Simulation summary

[HISS] TlIrTe2 in P-3m1: lowest zone-center optical phonon frequency (negative if imaginary) = 33.53 cm-1
[rVV10] TiAs2S6 in #146, +1.5% biaxial strain in the (0001) plane: lowest zone-center optical phonon frequency (negative if imaginary) = 85.56 cm-1
[EAM (force field)] CoPdCu in #44: lowest zone-center optical phonon frequency (negative if imaginary) = 129.3 cm-1
[r2SCAN meta-GGA] In3Al3N2Sb4 in #156: lowest zone-center optical phonon frequency (negative if imaginary) = -160.8 cm-1
[PET-OMAD-S (machine-learned potential)] Cd2Hg2ZnS5 in R3m, +1.5% biaxial strain in the (0001) plane: lowest zone-center optical phonon frequency (negative if imaginary) = 20.07 cm-1
[PET-OMAD-S (machine-learned potential)] Zr2MgAl in #65: lowest zone-center optical phonon frequency (negative if imaginary) = 74.04 cm-1
[rVV10] LaFBr2 in #194: lowest zone-center optical phonon frequency (negative if imaginary) = 20.94 cm-1
[BEEF-vdW] CsRhTe2 in #166: lowest zone-center optical phonon frequency (negative if imaginary) = 48.71 cm-1
[PET-OMat-S (machine-learned potential)] CoPt8 in I4/mmm: lowest zone-center optical phonon frequency (negative if imaginary) = 85.82 cm-1
[r2SCAN meta-GGA] Rb2CaCl2I2 in #139, -1% biaxial strain in the (001) plane: lowest zone-center optical phonon frequency (negative if imaginary) = 33.41 cm-1, average ε_∞ = 2.812, directionally averaged long-wavelength refractive index = 1.677, optical anisotropy Δn (n_e − n_o) = 0.033
[r2SCAN meta-GGA] Sn2Zn2Se3Te in Cm: lowest zone-center optical phonon frequency (negative if imaginary) = 37.45 cm-1
[GGA-PBEsol] Ti3Sn in #221: lowest zone-center optical phonon frequency (negative if imaginary) = 164.0 cm-1